First-principles data

crystal; case; theory; remark; result
adsorbate-free (0001) surface of alpha-phase Al2O3; etch step CF3I(g) → CF3 (on 1 O) + I (on 1 Al), with the surface's O-Al and O-Al formed (CF3I breaking its C-I bond), 1.37 nm² cell; transition-state theory on rev-vdW-DF2//r²SCAN+rVV10; "not checked against measurements; the saddle may be that of another motion"; "log10 of the rate of crossing the barrier in s⁻¹ (from the gas at 1 Torr, per free site, 25 °C) -24.2; log10 of the rate of crossing the barrier in s⁻¹ (from the gas at 1 Torr, per free site, 250 °C) -13.2; log10 of the rate of crossing the barrier in s⁻¹ (from the gas at 1 Torr, per free site, 600 °C) -7.1; log10 of the rate constant of crossing the barrier in s⁻¹ (from the adsorbed state, 25 °C) -21.6; log10 of the rate constant of crossing the barrier in s⁻¹ (from the adsorbed state, 250 °C) -6.8; log10 of the rate constant of crossing the barrier in s⁻¹ (from the adsorbed state, 600 °C) 1.0"
(10-10) face of α-quartz SiO2 carrying 7.6 vicinal silanol groups per nm²; etch step (*O)3SiF + HF(g) → (*O)2SiF2 + *OH (HF breaking the Si-O back bond), 1.31 nm² cell; transition-state theory on RPBE//r²SCAN+rVV10; "r2SCAN+rVV10 missed its lab check on barriers; a lower path may exist"; "log10 of the rate of crossing the barrier in s⁻¹ (from the gas at 1 Torr, per free site, 25 °C) -27.8; log10 of the rate of crossing the barrier in s⁻¹ (from the gas at 1 Torr, per free site, 250 °C) -15.0; log10 of the rate of crossing the barrier in s⁻¹ (from the gas at 1 Torr, per free site, 600 °C) -8.1; log10 of the rate constant of crossing the barrier in s⁻¹ (from the adsorbed state, 25 °C) -21.6; log10 of the rate constant of crossing the barrier in s⁻¹ (from the adsorbed state, 250 °C) -7.1"